According to PET-OMat-S (machine-learned potential), Cu₂MgSiSe₂Te₂ in C2 has an atomic volume of 25.3 Å3/atom.
At the MS-B86bl level, HfAuCu₄ in F4̄3m (external pressure of 4 GPa) shows an atomic volume of 13.2 Å3/atom.
At the revTPSS level, NbCuZn in P6̄m2 shows an atomic volume of 14.1 Å3/atom.
At the r2SCAN meta-GGA level, Cs2Al2P2S in C2/m (-2% biaxial strain in the (001) plane) shows an atomic volume of 27.2 Å3/atom.